Computed values

We ran DFT (r2SCAN) on Pb4CaO5 in #87 and found that its density is 8.503 g/cm³, its mean distance to the nearest neighbour is 2.207 Å, its lattice constant a is 9.094 Å, its lattice constant c is 4.481 Å and its mean distance from the Pb site to its 6 nearest neighbours is 2.776 Å. We ran DFT-PBEsol on CoPd3 in #166 (at 5 GPa) and found that its volume is 13.4 Å³ per atom.